First-principles data

formula  space group  case  theory  remark  result
sinoite (Si2N2O)  -  Bi atom occupying a Si lattice site, charge -2, spin 1/2, about C1 symmetry, nucleus: O with 1 Si at 1.60 Å and 1 Bi at 2.08 Å, 2.08 Å from the atom with the most spin  r²SCAN on HSE06 geometries  this charge is never the stable one; in a test radical the isotropic part was over 25% off the all-electron value  Fermi contact hyperfine coupling a_iso of ¹⁷O -3.08 MHz; ¹⁷O anisotropic HFCC A_aniso (A∥ = A_iso + 2A_aniso) -5.98 MHz
a-Ta2O5  -  reaction Ta-O + HCl → Ta-Cl + H-O of one molecule with one Ta-O bond, for cleavage of one 1.89 Å bond selected for a low transition-state energy, where the attacked Ta has 5 O neighbors and the departing O has 2 Ta neighbors, with an Ta–O–Ta angle of 160°  PBE0-D3(BJ) on r²SCAN+rVV10 geometries  not checked against measurements; a learned potential made the glass; the search is unsure in glasses with a metal  encounter complex energy relative to the infinitely separated molecule and glass 0.14 eV
gaseous RhCl5  -  -  ωB97M-V//ωB97X-D3(BJ)  the singlet is spin-contaminated, so the true gap may be twice this  singlet energy relative to the triplet 5.4 kJ/mol
amorphous InGaZnO_x (In/Ga/Zn molar ratio 1/3/2)  -  O atom (bonded to 1 Ga and 2 Zn; 2.84 Å from the defect) at interstitial H (charge -1; as H on metal; nearest metals Zn at 1.8 Å, In at 2.0 Å, Zn at 2.0 Å, Ga at 3.1 Å and Zn at 3.6 Å)  HSE06 on r²SCAN geometries  such values missed their lab check; a learned potential made the glass; usually not the lowest form at this charge; includes a lasting rearrangement of the glass  ¹⁷O quadrupole coupling C_Q (eQV_zz/h) 4.91 MHz
a-InZnO (In:Zn = 1:2)  -  Zn atom (with a share of the trapped electrons; neighbours O at 1.94, 1.99 and 2.17 Å; nearest metal Zn at 2.44 Å; 1.83 Å from the defect) at an O vacancy holding one H (charge -1; as H on metal; the missing O was bonded to 4 Zn; nearest metals Zn at 1.8 Å, Zn at 1.8 Å, Zn at 2.0 Å, Zn at 2.1 Å and Zn at 2.9 Å)  r2SCAN  such values missed their lab check; a learned potential made the glass; it may ionize in a larger cell; metals trap two of the electrons, and in HSE06 such forms are almost never as stable as charge +1  ⁶⁷Zn quadrupole coupling constant (C_Q) -22.5 MHz; η (EFG) 0.70
alpha-Al2O3  R-3c  Au on Al's site, net spin 2 μB at charge 0 and 1 μB at charge -1  HISS  -  mass-weighted structural difference ΔQ = (Σ m_i ΔR_i²)^½ between charge states 0 and -1 2.87 amu^½ Å; largest atom displacement on changing charge state, 0/-1 0.18 Å
gas-phase dissociative electron attachment e⁻ + La(iPr-fmd)3 → La(iPr-fmd)2 + iPr-fmd⁻  -  iPr-fmd: N,N'-diisopropylformamidinato  B2GP-PLYP-D3(BJ)//ωB97X-D3(BJ)  not checked against measurements  E_th (thermochemical, 0 K) 3.19 eV
AlN(10-10) slab with each top Al terminated by a single NH2 and each top N by a single H  -  Al atom (in CH6AlN2; bonded to N and C, and to 2 N of the surface) of the adsorbed product of the step N-AlMe2* + N2H4 → N-AlMe(NHNH2)* + CH4 (earlier: AlMe3 monomer binds at N-H and loses Me as CH4), θ = 1.08 nm⁻²  PBEsol ΔSCF on r²SCAN+rVV10 geometries  not checked against measurements; the product may have lower forms  Al 2p3/2 CLS (ref. Al bonded to 3 C in TMAl gas) -2.20 eV
SiH2I2* dissociation to SiH2I* and I* on the Co/Si-terminated CoSi(100) surface at a preadsorbed Cl coverage of 8.5 nm⁻²  -  supercell area of 1.17 nm²  harmonic transition-state theory on RPBE//rev-vdW-DF2  the surface itself rearranges; it may split as it lands; the saddle has no imaginary mode on a rigid slab; the layer rearranges into a higher form than its reference, and a lower one may exist; the barrier may be too low, as DFT didn't follow the whole path; the reactant is unbound in this method, so this means little  log10 k_fwd (s⁻¹) at 200 °C -29.7; log10 k_fwd (s⁻¹) at 300 °C -22.6; log10 k_fwd (s⁻¹) at 400 °C -17.6
RuO3(OH)* + H* -> RuO3* + H2O* on Al/Ru-terminated RuAl (110)  -  -  r²SCAN+rVV10//rev-vdW-DF2  the same calculation in rev-vdW-DF2 missed its lab check; the saddle is only one stage's, and another may be higher; DFT didn't follow the whole path; the slab's lower magnetic state isn't used  barrier height from the separately adsorbed reactants 1.29 eV
SiC  P63mc  W_Si at the C core of the vacancy-type Frank partial, 4H polytype, b = 1/4[0001], line direction ⟨11-20⟩, fault plane (0001), lowest-energy core found, one defect every 12.3 Å along the line  r2SCAN  this method missed its lab check in Si  defect–dislocation binding energy at midgap E_F, q = 0 at the core and q = +1 in the bulk, positive for attraction 2.43 eV; binding energy to the dislocation in charge state +1 (positive = attractive) 2.20 eV; binding energy to the dislocation in charge state 0 (positive = attractive) 2.47 eV
rutile SnO2  -  Ru atom occupying a Sn lattice site, charge +1, spin 3/2, about D2h symmetry, nucleus: Ru with 6 O at 1.95 to 1.98 Å, part of the defect and with the most spin  HSE06  not checked against measurements  e²Qq/h for ¹⁰¹Ru 49.3 MHz; quadrupole asymmetry parameter 0.35